First-principles data

gaseous MoCl2(PMe3)2⁺, quartet, cation of: dichlorobis(trimethylphosphine)molybdenum; ωB97X-D3(BJ) (remark: a ground state's spin is unsure); ZPE: 6.373 eV